GeS<sub>2</sub> in the amorphous state, reaction Ge-S + NH3 → Ge-NH2 + H-S of one molecule with one Ge-S bond, single typical site: bond length 2.21 Å, Ge under attack with 4 S neighbors, departing S with 2 Ge neighbors and a bond angle of 99° by r²SCAN+rVV10 (remark: this method missed its lab check on reaction energies; a learned potential made the glass) => free energy of reaction (each gas at 1 bar, 25 °C) 0.93 eV, free energy of reaction (each gas at 1 bar, 400 °C) 1.47 eV, free energy of reaction (each gas at 1 bar, 900 °C) 2.14 eV